Relaxed structures from a DFT study of Ga on Al's site near the interface of Al2O3 on GaN(0001)

They can include metastable forms and reference structures, such as a clean host or a free molecule. Learned potentials proposed many of the starting structures, and made any amorphous part.

A periodic cell (Al51Ga76H4N75O79, charge -1, net moment 1 μB), relaxed in r2SCAN:
285
Lattice="11.4785 0 0 -0.4415 11.47 0 -0.3313 -0.3754 23.6772" pbc="T T T"
N 0.767 10.109 0.021
N 2.519 4.028 0.099
N 10.927 4.816 0.144
N 7.839 5.527 0.059
N 6.524 0.191 0.226
N 0.311 1.715 0.189
N 8.697 2.511 0.162
N 4.734 6.28 0.194
N 6.937 8.58 0.17
N 3.874 9.38 0.193
N 1.664 7.079 0.255
N 10.026 7.859 0.3
N 9.135 10.889 0.304
Ga 5.139 1.503 0.657
Ga 2.135 2.211 0.681
Ga 7.333 3.772 0.693
Ga 2.515 10.647 0.729
Ga 8.294 0.755 0.836
Ga 10.448 3.032 0.772
Ga 4.297 4.482 0.763
Ga 1.205 5.258 0.798
Ga 9.554 6.031 0.809
Ga 6.539 6.774 0.786
Ga 3.46 7.589 0.822
Ga 0.324 8.382 0.825
Ga 5.64 9.851 0.823
Ga 10.941 11.361 0.787
Ga 8.664 9.109 0.891
N 5.171 1.458 2.659
N 2.097 2.215 2.668
N 10.489 2.989 2.732
N 7.375 3.752 2.699
N 4.294 4.503 2.728
N 1.213 5.279 2.749
N 6.514 6.805 2.748
N 2.523 10.637 2.705
N 10.941 11.39 2.74
N 8.272 0.707 2.778
N 9.596 6.033 2.766
N 3.422 7.576 2.763
N 0.341 8.346 2.768
N 8.706 9.103 2.82
N 5.63 9.872 2.766
Ga 3.417 0.951 3.332
Ga 5.624 3.227 3.338
Ga 6.495 0.202 3.361
Ga 0.34 1.711 3.353
Ga 8.71 2.5 3.365
Ga 2.532 3.987 3.356
Ga 10.927 4.765 3.386
Ga 7.825 5.516 3.37
Ga 4.747 6.286 3.363
Ga 1.657 7.058 3.392
Ga 10.045 7.819 3.39
Ga 6.94 8.586 3.408
Ga 3.851 9.373 3.367
Ga 0.781 10.128 3.396
Ga 9.165 10.9 3.389
N 6.509 0.189 5.318
N 3.416 0.942 5.3
N 0.339 1.698 5.318
N 8.729 2.478 5.328
N 5.632 3.227 5.302
N 2.531 3.988 5.322
N 10.933 4.756 5.345
N 7.837 5.522 5.325
N 4.748 6.294 5.321
N 1.655 7.049 5.344
N 10.054 7.814 5.344
N 3.856 9.363 5.323
N 0.776 10.112 5.345
N 9.177 10.888 5.343
N 6.955 8.594 5.354
Ga 4.306 4.502 5.93
Ga 11.382 -0.079 5.989
Ga 8.282 0.688 5.955
Ga 5.177 1.451 5.95
Ga 2.095 2.204 5.969
Ga 10.499 2.967 5.974
Ga 7.395 3.74 5.955
Ga 1.216 5.266 5.983
Ga 9.601 6.03 5.967
Ga 6.52 6.8 5.955
Ga 3.423 7.574 5.952
Ga 0.337 8.328 5.985
Ga 8.737 9.1 5.97
Ga 5.624 9.876 5.955
Ga 2.536 10.635 5.971
N -0.077 -0.099 7.948
N 8.296 0.669 7.909
N 5.174 1.446 7.901
N 2.094 2.197 7.933
N 10.513 2.949 7.938
N 7.403 3.733 7.909
N 4.313 4.504 7.878
N 9.598 6.02 7.919
N 6.535 6.81 7.901
N 3.425 7.575 7.905
N 0.344 8.314 7.939
N 8.762 9.091 7.922
N 5.628 9.88 7.904
N 2.531 10.629 7.922
N 1.214 5.26 7.956
Ga 6.52 0.198 8.545
Ga 8.731 2.451 8.543
Ga 5.63 3.225 8.522
Ga 2.566 3.976 8.538
Ga 4.762 6.295 8.492
Ga 6.975 8.614 8.511
Ga 3.862 9.367 8.543
Ga 3.42 0.929 8.584
Ga 0.345 1.666 8.621
Ga 10.9 4.746 8.569
Ga 7.835 5.519 8.562
Ga 1.673 7.057 8.571
Ga 10.063 7.788 8.581
Ga 0.791 10.082 8.614
Ga 9.191 10.878 8.579
N 4.775 6.306 10.417
N 6.991 8.657 10.44
N 6.518 0.237 10.487
N 3.408 0.925 10.54
N 8.736 2.451 10.479
N 5.626 3.229 10.463
N 2.598 3.97 10.497
N 10.876 4.737 10.538
N 7.805 5.513 10.524
N 10.073 7.748 10.53
N 3.861 9.381 10.485
N 9.218 10.881 10.529
N 0.346 1.629 10.616
N 1.699 7.028 10.552
N 0.811 10.016 10.576
Ga 1.222 5.215 10.991
Ga 10.475 2.924 11.129
Ga 7.389 3.703 11.09
Ga 4.372 4.544 11.076
Ga 6.509 6.862 11.064
Ga 3.489 7.59 11.077
Ga 8.774 9.1 11.093
Ga 5.646 9.92 11.059
Ga 8.295 0.669 11.188
Ga 5.171 1.473 11.157
Ga 2.119 2.208 11.191
Ga 2.542 10.614 11.236
Ga 9.537 6.012 11.257
Ga 0.342 8.234 11.254
Ga -0.507 11.264 11.296
H 8.359 0.664 12.731
O 1.09 5.025 12.811
O 6.559 7.383 12.819
O 7.304 3.281 12.908
O 4.758 4.69 12.935
O 3.897 7.527 12.873
O 9.068 8.938 12.914
O 5.377 10.077 12.874
O 4.951 1.647 13.011
O 1.85 2.46 13.028
O 10.389 2.978 13.054
O 9.032 6.111 13.093
O -0.239 10.692 13.076
O 2.575 10.896 13.1
O 0.239 7.844 13.156
Al 8.126 7.634 13.649
Al 5.604 3.176 13.79
Al 0.475 3.601 13.778
Al 5.283 8.454 13.806
Al 8.752 2.824 13.897
Al 4.061 6.073 13.882
Al 0.845 6.364 13.939
Al 4.25 11.107 13.899
Al 10.575 9.186 14.063
Al 1.099 11.162 14.298
Al 2.745 2.424 14.564
O 2.455 6.167 14.712
O -0.292 5.193 14.784
O 6.955 8.612 14.812
O 8.701 1.335 14.896
Al 9.353 5.709 14.871
O 4.273 9.538 14.943
O 4.103 3.501 14.991
O 8.961 4.004 15.133
O 5.054 6.892 15.058
O 9.661 7.595 15.06
O 5.523 0.535 15.25
O 0.357 0.843 15.158
O 2.97 0.762 15.215
O 0.719 9.649 15.219
O 9.471 10.208 15.209
O 6.614 2.947 15.307
O 1.315 3.163 15.339
Al 10.146 0.45 15.546
O 7.515 5.938 15.525
Al 7.081 1.188 15.779
Al 8.004 9.545 15.902
Al 6.498 7.296 16.102
Al 7.473 4.255 16.235
Al 4.273 0.761 16.503
Al 2.439 6.486 16.463
O 7.301 10.995 16.513
Al -0.127 5.025 16.607
Al 4.084 9.18 16.619
Al 0.596 1.975 16.704
Al 4.366 3.958 16.706
O 0.742 6.518 16.77
O 2.61 8.216 16.792
O 9.738 5.763 16.903
Al 0.98 9.078 16.866
Al 9.641 7.545 16.994
O 7.963 8.14 16.995
O 10.447 1.148 17.143
O 4.013 2.326 17.327
O 5.899 4.614 17.336
O 5.335 8.087 17.331
O 3.211 5.185 17.365
O 10.765 8.864 17.368
O 6.625 1.447 17.512
O 0.17 3.577 17.506
O 3.95 10.752 17.486
O 8.399 3.85 17.748
O 1.69 1.298 17.992
Al 7.528 0.021 18.177
O 1.547 9.841 18.448
Al 9.05 5.315 18.649
Ga 7.417 2.62 18.809
Al 10.252 0.947 18.92
O 9.676 7.22 18.929
O 8.486 9.991 18.925
Al 3.283 2.308 18.962
Al 5.043 7.703 19.041
Al 10.179 9.315 19.016
O 8.525 1.137 19.101
Al 1.486 -0.035 19.195
Al 5.873 4.705 19.216
O 5.918 10.682 19.248
O -0.691 10.974 19.203
O 2.161 3.682 19.348
Al 0.327 3.563 19.365
O 10.677 4.987 19.413
Al 2.917 5.325 19.375
O 4.61 6.043 19.384
O 1.639 6.644 19.419
O 3.718 8.817 19.442
Al 4.115 10.654 19.386
O 3.434 0.619 19.648
Al 1.903 8.451 19.637
O 4.745 3.333 19.693
O 7.542 5.302 19.716
O -0.35 2.083 19.798
Al -0.246 6.69 19.802
Al 7.133 9.577 19.868
O 6.452 8.022 19.979
O 0.059 8.523 20.03
O 1.572 -0.3 21.091
O 6.735 2.152 21.326
O 0.589 3.896 21.347
O 3.064 5.177 21.306
O 3.971 10.619 21.35
O 5.801 4.817 21.528
O 10.722 6.373 21.542
O 1.99 8.64 21.464
Al 3.148 0.475 21.642
O 9.337 0.713 21.627
O 3.391 2.315 21.584
Al 5.214 2.983 21.554
O 8.951 3.889 21.59
Al 7.603 5.162 21.643
O 7.315 9.723 21.607
O 10.001 9.3 21.713
Al 0.425 9.605 21.723
O 7.999 6.944 21.766
O 4.802 7.664 21.787
Al 8.373 2.125 21.927
Al 2.238 3.698 21.878
Al 10.588 4.578 21.933
Al 6.608 8.078 21.915
Al 4.474 5.925 22.011
Al 3.617 9.005 22.008
Al 9.595 7.58 22.149
Al 8.783 10.571 22.137
H -0.102 1.309 22.844
H 6.226 -0.222 22.882
H 1.333 6.728 22.911
N 3.07 0.526 23.64
N 5.248 2.89 23.653

A periodic cell (Al51Ga76H4N75O79), relaxed in r2SCAN:
285
Lattice="11.4785 0 0 -0.4415 11.47 0 -0.3313 -0.3754 23.6772" pbc="T T T"
N 0.789 10.123 0.024
N 8.749 2.515 0.141
N 2.579 4.029 0.062
N 10.986 4.822 0.142
N 7.894 5.54 0.072
N 6.558 0.197 0.214
N 0.347 1.722 0.189
N 4.757 6.295 0.196
N 1.698 7.093 0.249
N 6.959 8.588 0.172
N 3.896 9.405 0.181
N 10.06 7.87 0.308
N 9.159 10.898 0.296
Ga 5.178 1.511 0.64
Ga 2.167 2.224 0.68
Ga 7.397 3.782 0.707
Ga 4.36 4.479 0.74
Ga 2.539 10.675 0.718
Ga 8.325 0.763 0.838
Ga 10.498 3.042 0.783
Ga 1.265 5.265 0.794
Ga 9.61 6.042 0.823
Ga 6.572 6.781 0.792
Ga 3.488 7.611 0.826
Ga 0.357 8.394 0.835
Ga 5.662 9.861 0.827
Ga 10.963 11.371 0.794
Ga 8.69 9.117 0.896
N 5.197 1.466 2.64
N 2.124 2.225 2.659
N 10.518 2.997 2.733
N 7.409 3.757 2.696
N 4.33 4.504 2.704
N 1.251 5.284 2.74
N 6.542 6.809 2.747
N 2.547 10.652 2.692
N 10.962 11.398 2.742
N 8.297 0.717 2.774
N 9.63 6.039 2.77
N 3.448 7.587 2.761
N 0.368 8.354 2.772
N 8.729 9.11 2.821
N 5.653 9.88 2.763
Ga 3.444 0.961 3.331
Ga 5.655 3.231 3.336
Ga 6.517 0.211 3.361
Ga 0.368 1.717 3.357
Ga 8.741 2.505 3.374
Ga 2.568 3.993 3.353
Ga 10.963 4.771 3.391
Ga 7.856 5.524 3.375
Ga 4.772 6.29 3.358
Ga 1.684 7.065 3.394
Ga 10.071 7.829 3.397
Ga 6.961 8.593 3.411
Ga 3.872 9.385 3.369
Ga 0.806 10.139 3.398
Ga 9.187 10.907 3.396
N 6.524 0.195 5.315
N 3.434 0.948 5.296
N 0.356 1.703 5.319
N 8.747 2.482 5.331
N 5.649 3.231 5.297
N 2.551 3.992 5.316
N 10.952 4.76 5.346
N 7.854 5.526 5.325
N 4.763 6.296 5.315
N 1.671 7.053 5.343
N 10.07 7.82 5.347
N 3.87 9.369 5.322
N 0.792 10.118 5.345
N 9.191 10.893 5.347
N 6.969 8.598 5.354
Ga 4.323 4.505 5.932
Ga -0.082 -0.075 5.993
Ga 8.296 0.692 5.962
Ga 5.192 1.456 5.954
Ga 2.112 2.209 5.971
Ga 10.515 2.971 5.979
Ga 7.41 3.744 5.958
Ga 1.235 5.269 5.985
Ga 9.618 6.034 5.97
Ga 6.534 6.804 5.956
Ga 3.439 7.578 5.952
Ga 0.352 8.333 5.987
Ga 8.751 9.104 5.974
Ga 5.637 9.882 5.958
Ga 2.551 10.642 5.974
N 8.3 0.671 7.915
N 5.179 1.449 7.905
N 2.099 2.199 7.935
N 10.515 2.949 7.942
N 7.407 3.734 7.91
N 4.318 4.504 7.881
N 9.603 6.021 7.921
N 6.539 6.81 7.902
N 3.429 7.577 7.905
N 0.349 8.316 7.941
N 8.766 9.093 7.925
N 5.633 9.882 7.906
N 2.536 10.633 7.924
N -0.074 -0.098 7.952
N 1.221 5.26 7.957
Ga 8.732 2.454 8.548
Ga 5.635 3.227 8.529
Ga 2.571 3.977 8.542
Ga 4.765 6.296 8.492
Ga 6.979 8.614 8.512
Ga 3.865 9.368 8.545
Ga 6.523 0.199 8.551
Ga 3.425 0.932 8.588
Ga 0.349 1.668 8.623
Ga 10.905 4.747 8.569
Ga 7.838 5.518 8.562
Ga 1.676 7.057 8.572
Ga 10.066 7.79 8.581
Ga 0.795 10.084 8.616
Ga 9.194 10.878 8.583
N 4.767 6.304 10.418
N 6.987 8.653 10.444
N 6.512 0.235 10.495
N 3.402 0.927 10.546
N 8.723 2.452 10.488
N 5.622 3.229 10.473
N 2.591 3.969 10.505
N 10.869 4.734 10.538
N 7.797 5.509 10.525
N 10.068 7.747 10.534
N 3.853 9.38 10.489
N 9.21 10.876 10.536
N 0.338 1.629 10.622
N 1.691 7.026 10.556
N 0.806 10.016 10.581
Ga 1.214 5.213 10.993
Ga 10.463 2.922 11.127
Ga 7.381 3.704 11.109
Ga 4.364 4.544 11.079
Ga 6.501 6.858 11.06
Ga 3.48 7.587 11.077
Ga 8.767 9.093 11.1
Ga 5.641 9.915 11.057
Ga 8.289 0.667 11.192
Ga 5.164 1.474 11.164
Ga 2.11 2.207 11.197
Ga 9.53 6.007 11.248
Ga 2.535 10.615 11.237
Ga 0.335 8.233 11.252
Ga -0.516 11.264 11.292
H 8.358 0.676 12.736
O 1.052 5.02 12.818
O 6.534 7.366 12.82
O 7.286 3.294 12.944
O 4.725 4.683 12.945
O 3.863 7.513 12.879
O 9.049 8.908 12.928
O 5.365 10.057 12.874
O 4.936 1.652 13.02
O 1.819 2.457 13.041
O 10.356 2.977 13.062
O 9.007 6.08 13.087
O -0.263 10.69 13.077
O 2.556 10.906 13.109
O 0.21 7.845 13.163
Al 8.098 7.606 13.653
Al 5.578 3.181 13.8
Al 0.442 3.592 13.77
Al 5.259 8.43 13.801
Al 8.735 2.804 13.91
Al 4.01 6.06 13.889
Al 0.791 6.357 13.939
Al 4.24 11.085 13.882
Al 10.555 9.182 14.054
Al 1.068 11.17 14.294
Al 2.707 2.431 14.579
O 2.398 6.165 14.729
O -0.344 5.177 14.795
Al 9.301 5.664 14.848
O 6.926 8.579 14.824
O 8.649 1.318 14.906
O 4.239 9.522 14.932
O 4.054 3.522 15.004
O 5.014 6.869 15.06
O 9.64 7.528 15.089
O 5.514 0.513 15.233
O 0.281 0.83 15.16
O 2.932 0.781 15.244
O 8.943 3.947 15.204
O 0.689 9.665 15.223
O 9.434 10.164 15.216
O 6.548 2.939 15.364
O 1.253 3.152 15.351
O 7.5 5.902 15.493
Al 10.072 0.406 15.555
Al 7.048 1.179 15.807
Al 7.969 9.502 15.921
Al 6.461 7.247 16.096
Al 7.442 4.233 16.271
Al 4.289 0.758 16.481
Al 2.36 6.484 16.474
O 7.288 10.986 16.508
Al -0.188 4.977 16.611
Al 4.032 9.164 16.602
Al 0.479 1.955 16.657
Al 4.342 3.995 16.701
O 0.671 6.462 16.82
O 2.544 8.212 16.801
Al 0.931 9.111 16.87
O 9.659 5.671 16.984
Al 9.616 7.486 17.003
O 7.93 8.085 17.008
O 10.363 1.124 17.157
O 3.979 2.341 17.323
O 5.857 4.775 17.256
O 5.297 8.093 17.321
O 3.167 5.196 17.382
O 10.724 8.842 17.361
O 0.131 3.542 17.534
O 3.902 10.748 17.467
O 6.522 1.382 17.56
O 1.58 1.222 17.928
O 8.133 3.771 17.936
Al 7.525 -0.024 18.177
O 1.501 9.854 18.452
Al 2.927 2.124 18.701
Al 9.028 5.238 18.697
Al 10.182 0.943 18.949
O 9.67 7.233 18.95
O 8.42 9.999 18.887
Ga 7.12 2.489 19.011
Al 5.015 7.756 19.035
Al 10.123 9.265 19.012
O 8.448 1.152 19.122
Al 5.965 4.942 19.083
Al 1.375 -0.083 19.234
O 5.874 10.675 19.247
O 10.696 10.943 19.221
O 2.222 3.638 19.31
Al 2.899 5.35 19.334
Al 0.324 3.557 19.395
O 10.663 4.966 19.449
O 4.602 6.076 19.357
O 1.623 6.641 19.422
O 3.678 8.834 19.429
Al 4.065 10.665 19.351
O 3.347 0.63 19.601
O 5.436 3.323 19.551
Al 1.873 8.457 19.636
O -0.289 2.028 19.777
O 7.562 5.346 19.769
Al -0.257 6.694 19.799
Al 7.097 9.584 19.876
O 6.439 8.02 19.974
O 0.05 8.524 20.026
O 1.554 -0.275 21.1
O 6.934 2.229 21.149
O 3.121 5.171 21.242
O 0.655 3.894 21.313
O 3.956 10.653 21.304
O 3.572 2.38 21.49
Al 5.378 3.034 21.538
O 10.759 6.387 21.549
O 1.989 8.662 21.458
Al 3.171 0.523 21.608
O 9.419 0.71 21.596
O 9.02 3.925 21.593
O 5.833 4.859 21.61
O 7.318 9.745 21.603
Al 7.638 5.195 21.701
O 10.01 9.303 21.713
Al 0.428 9.618 21.742
Al 2.326 3.695 21.848
O 8.022 6.976 21.775
O 4.802 7.69 21.778
Al 8.517 2.152 21.926
Al 10.658 4.602 21.941
Al 6.618 8.092 21.929
Al 4.488 5.949 22.021
Al 3.618 9.037 21.997
Al 8.804 10.576 22.133
Al 9.624 7.589 22.163
H -0.065 1.306 22.845
H 6.269 -0.237 22.872
H 1.36 6.753 22.906
N 3.101 0.561 23.6
N 5.341 2.884 23.613

A periodic cell (Al51Ga76H4N75O79, charge -2), relaxed in r2SCAN:
285
Lattice="11.4785 0 0 -0.4415 11.47 0 -0.3313 -0.3754 23.6772" pbc="T T T"
N 5.545 3.283 0.023
N 0.766 10.11 0.03
N 2.496 4.031 0.109
N 10.902 4.818 0.147
N 7.823 5.537 0.07
N 6.513 0.198 0.239
N 0.3 1.718 0.193
N 8.685 2.515 0.176
N 4.725 6.282 0.192
N 6.929 8.588 0.179
N 3.869 9.38 0.203
N 1.654 7.08 0.259
N 10.021 7.863 0.301
N 9.132 10.9 0.3
Ga 5.131 1.515 0.664
Ga 2.128 2.213 0.683
Ga 7.31 3.781 0.688
Ga 2.511 10.646 0.736
Ga 8.284 0.76 0.838
Ga 10.432 3.035 0.772
Ga 4.272 4.494 0.775
Ga 1.182 5.258 0.793
Ga 9.534 6.036 0.808
Ga 6.528 6.779 0.785
Ga 3.454 7.587 0.819
Ga 0.317 8.384 0.826
Ga 5.635 9.86 0.826
Ga 10.936 11.363 0.785
Ga 8.659 9.116 0.884
N 5.163 1.46 2.674
N 2.089 2.217 2.675
N 10.482 2.992 2.737
N 7.367 3.756 2.708
N 4.279 4.513 2.745
N 1.201 5.282 2.75
N 2.517 10.639 2.714
N 10.935 11.393 2.743
N 8.266 0.71 2.784
N 9.587 6.039 2.77
N 6.505 6.811 2.755
N 3.413 7.58 2.764
N 0.334 8.349 2.772
N 8.701 9.108 2.819
N 5.624 9.877 2.772
Ga 3.411 0.954 3.336
Ga 5.615 3.233 3.337
Ga 6.488 0.207 3.365
Ga 0.333 1.715 3.354
Ga 8.702 2.504 3.365
Ga 2.52 3.992 3.358
Ga 10.917 4.769 3.386
Ga 7.816 5.521 3.37
Ga 4.74 6.293 3.367
Ga 1.65 7.059 3.39
Ga 10.037 7.823 3.389
Ga 6.934 8.591 3.407
Ga 3.847 9.375 3.368
Ga 0.774 10.131 3.397
Ga 9.159 10.904 3.39
N 6.506 0.192 5.323
N 3.412 0.945 5.306
N 0.335 1.701 5.321
N 8.726 2.479 5.333
N 5.628 3.232 5.306
N 2.524 3.991 5.326
N 10.928 4.759 5.347
N 7.834 5.528 5.329
N 4.745 6.3 5.325
N 1.651 7.051 5.344
N 10.049 7.818 5.346
N 3.854 9.366 5.326
N 0.771 10.115 5.347
N 9.172 10.891 5.347
N 6.952 8.599 5.356
Ga 4.302 4.506 5.927
Ga 11.377 -0.076 5.99
Ga 8.277 0.691 5.963
Ga 5.175 1.455 5.952
Ga 2.092 2.207 5.972
Ga 10.496 2.97 5.976
Ga 7.393 3.745 5.955
Ga 1.212 5.268 5.985
Ga 9.598 6.033 5.968
Ga 6.517 6.806 5.957
Ga 3.419 7.577 5.952
Ga 0.332 8.329 5.984
Ga 8.733 9.103 5.974
Ga 5.621 9.881 5.96
Ga 2.533 10.638 5.971
N -0.081 -0.097 7.947
N 8.291 0.671 7.919
N 5.175 1.45 7.902
N 2.094 2.198 7.934
N 10.516 2.952 7.94
N 7.409 3.738 7.909
N 4.314 4.509 7.874
N 9.602 6.021 7.92
N 6.536 6.817 7.903
N 3.423 7.576 7.902
N 0.343 8.313 7.936
N 8.759 9.094 7.926
N 5.627 9.887 7.908
N 2.53 10.629 7.92
N 1.215 5.261 7.957
Ga 8.736 2.453 8.547
Ga 5.633 3.232 8.518
Ga 2.571 3.978 8.539
Ga 4.762 6.299 8.491
Ga 6.972 8.622 8.521
Ga 3.862 9.365 8.542
Ga 6.513 0.203 8.564
Ga 3.424 0.93 8.582
Ga 0.346 1.666 8.625
Ga 10.904 4.749 8.577
Ga 7.837 5.526 8.562
Ga 1.674 7.057 8.573
Ga 10.062 7.791 8.583
Ga 0.788 10.082 8.609
Ga 9.19 10.88 8.586
N 5.64 3.242 10.448
N 4.779 6.312 10.411
N 6.984 8.668 10.449
N 6.504 0.247 10.512
N 3.414 0.917 10.531
N 8.752 2.451 10.483
N 2.611 3.968 10.493
N 10.888 4.74 10.546
N 7.814 5.524 10.521
N 10.075 7.752 10.529
N 3.86 9.372 10.478
N 9.217 10.88 10.533
N 0.354 1.623 10.614
N 1.704 7.024 10.55
N 0.808 10.011 10.565
Ga 1.237 5.21 11.001
Ga 10.494 2.924 11.141
Ga 7.402 3.71 11.077
Ga 4.385 4.549 11.08
Ga 6.509 6.866 11.067
Ga 3.492 7.586 11.088
Ga 8.771 9.098 11.102
Ga 5.631 9.927 11.089
Ga 8.293 0.671 11.194
Ga 5.157 1.504 11.18
Ga 2.133 2.201 11.186
Ga 2.543 10.604 11.21
Ga 9.546 6.017 11.263
Ga 0.346 8.23 11.253
Ga -0.504 11.257 11.3
H 8.349 0.646 12.734
O 1.154 5.009 12.824
O 6.562 7.381 12.82
O 7.345 3.301 12.891
O 4.807 4.752 12.918
O 3.884 7.514 12.884
O 9.065 8.917 12.916
O 5.307 10.051 12.893
O 4.83 1.858 12.979
O 1.889 2.428 13.015
O 10.447 2.977 13.061
O 9.058 6.111 13.095
O 0.254 7.819 13.145
O -0.238 10.663 13.071
O 2.547 10.836 13.069
Al 8.122 7.615 13.665
Al 5.64 3.256 13.781
Al 0.565 3.563 13.796
Al 5.283 8.434 13.821
Al 8.797 2.849 13.889
Al 4.063 6.067 13.907
Al 0.876 6.351 13.944
Al 4.138 11.011 13.997
Al 10.581 9.152 14.065
Al 1.125 11.118 14.284
Al 2.898 2.354 14.505
O -0.239 5.178 14.799
O 2.467 6.175 14.752
O 6.963 8.619 14.816
O 8.779 1.334 14.851
Al 9.391 5.721 14.88
O 4.159 3.564 14.98
O 4.247 9.473 14.981
O 5.639 0.48 15.088
O 0.441 0.807 15.148
O 8.996 4.021 15.119
O 5.076 6.889 15.057
O 9.699 7.61 15.054
O 3.167 0.684 15.155
O 0.747 9.611 15.21
O 9.497 10.203 15.193
O 6.683 2.935 15.268
O 1.443 3.092 15.323
Al 10.213 0.437 15.516
O 7.54 5.956 15.48
Al 7.146 1.162 15.667
Al 8.031 9.546 15.897
Al 6.514 7.288 16.111
Al 7.495 4.265 16.226
Al 2.431 6.487 16.506
O 7.354 11.011 16.497
Al 4.617 0.83 16.563
Al -0.13 5.051 16.627
Al 0.657 1.98 16.682
Al 4.349 3.986 16.709
Al 4.09 9.166 16.669
O 0.733 6.548 16.8
O 2.619 8.209 16.837
O 9.744 5.794 16.873
Al 0.995 9.075 16.875
Al 9.67 7.567 17.009
O 7.985 8.144 16.988
O 10.51 1.144 17.096
O 6.342 1.33 17.334
O 3.948 2.355 17.286
O 5.895 4.649 17.278
O 5.353 8.068 17.349
O 3.197 5.186 17.401
O 10.781 8.9 17.37
O 0.193 3.579 17.457
O 4.005 10.754 17.487
O 8.426 3.881 17.709
Al 7.336 0.071 18.093
O 1.667 1.334 18.056
O 1.566 9.84 18.463
Al 9.04 5.325 18.629
Al 10.191 0.927 18.85
O 8.446 1.124 18.888
Al 3.204 2.302 18.915
Ga 7.383 2.698 18.894
O 9.718 7.227 18.911
Al 10.209 9.32 19.034
O 8.544 9.937 18.995
Al 5.064 7.672 19.061
Al 1.494 -0.045 19.206
Al 5.908 4.611 19.194
O -0.682 11.001 19.198
Al 0.271 3.542 19.33
O 5.905 10.684 19.265
O 2.083 3.671 19.372
O 10.681 4.994 19.377
Al 2.954 5.264 19.405
O 4.639 6.018 19.415
O 1.66 6.625 19.442
O 3.73 8.8 19.444
Al 4.1 10.643 19.395
Al 1.921 8.428 19.646
O 3.427 0.617 19.652
O 4.579 3.394 19.702
O 7.552 5.397 19.697
O 10.925 2.142 19.757
Al -0.228 6.677 19.797
Al 7.15 9.61 19.88
O 6.449 8.059 20.003
O 0.077 8.521 20.046
O 1.564 -0.3 21.105
O 3.043 5.164 21.337
O 0.541 3.842 21.374
O 3.957 10.609 21.355
O 6.614 2.017 21.492
Al 5.161 2.968 21.538
O 5.803 4.781 21.534
O 10.701 6.352 21.532
O 1.995 8.633 21.477
Al 3.144 0.471 21.648
O 9.264 0.715 21.584
O 3.357 2.299 21.626
O 8.895 3.88 21.592
Al 7.589 5.185 21.591
O 7.3 9.739 21.63
O 10.007 9.303 21.728
Al 0.429 9.598 21.728
O 7.99 6.958 21.785
O 4.799 7.653 21.799
Al 8.291 2.109 21.937
Al 2.201 3.684 21.877
Al 10.546 4.551 21.93
Al 6.601 8.094 21.914
Al 4.477 5.906 21.997
Al 3.619 8.996 22.017
Al 9.593 7.579 22.145
Al 8.776 10.579 22.125
H -0.107 1.321 22.847
H 6.22 -0.188 22.894
H 1.326 6.726 22.914
N 3.063 0.522 23.657
